Within r²SCAN, one additional F atom incorporated in an amorphous Ru37Ta37N26 matrix (in one cell, at the most stable site, with nearby atoms Ta 2.11, Ta 2.20, Ta 2.23, N 2.31, Ta 2.69 Å away) (remark: a learned potential made the glass) is found to have a wavenumber of the lowest of three localised fluorine modes in a rigid host of 306 cm^-1, an intermediate of the three vibrational eigenfrequencies of the F atom in a static host of 330 cm^-1 and a F vib. freq. (highest of 3, fixed host) of 488 cm^-1. subsurface interstitial F under the Al-terminated Al3Ti(110) surface (1.4 F atoms/nm², most stable site 2.15 to 5 Å deep) was studied in rev-vdW-DF2, where its wavenumber ν̃ of the lowest of three localised fluorine vibrations in a static lattice equals 125 cm^-1, its F vib. freq. (fixed host, 2nd highest of 3 modes) equals 360 cm^-1 and its frozen-host frequency of the hardest of the three vibrational modes of the fluorine atom equals 397 cm^-1. Within rev-vdW-DF2, the F in-diffusion saddle point for the mixed Al–Co termination of CoAl(110) (F coverage 4.4 nm⁻² (3 per cell), least strongly bound atom between its lowest-energy surface and subsurface (depth ≤ 2.15 Å) sites, others stay on the surface) is found to have a lower of the two F vibrational frequencies perpendicular to the path (host atoms fixed) of 240 cm^-1 and an upper transverse-mode frequency of fluorine in the rigid-lattice approximation of 402 cm^-1. the transition state for diffusion of F into the Si-terminated ZrSi2(021) surface (axes c < a < b, 1.6 F atoms/nm², between its most stable site on the surface and that up to 2.58 Å deep) was studied in rev-vdW-DF2, where its lower of the two F vibrational frequencies perpendicular to the path (host atoms fixed) equals 305 cm^-1 and its upper transverse-mode frequency of fluorine in the rigid-lattice approximation equals 327 cm^-1. the TS geometry for migration of atomic fluorine into Mo(100) (F coverage 10.1 nm⁻² (8 per cell), least strongly bound atom between its lowest-energy surface and subsurface (depth ≤ 2.15 Å) sites, others stay on the surface) was studied in rev-vdW-DF2 (remark: the saddle leads to a state with another adatom moved), where its lower of the two F vibrational frequencies perpendicular to the path (host atoms fixed) equals 309 cm^-1 and its upper transverse-mode frequency of fluorine in the rigid-lattice approximation equals 454 cm^-1. the F in-diffusion saddle point for the mixed Si–Ti termination of Ti5Si3(0001) (4.2×10¹⁴ F atoms/cm² adlayer (2 per cell), weakest-bound atom, others on the surface, between most stable sites at ≤ 2.15 Å and 2.15–4.3 Å depth) was studied in rev-vdW-DF2, where its lower of the two F vibrational frequencies perpendicular to the path (host atoms fixed) equals 384 cm^-1 and its upper transverse-mode frequency of fluorine in the rigid-lattice approximation equals 388 cm^-1.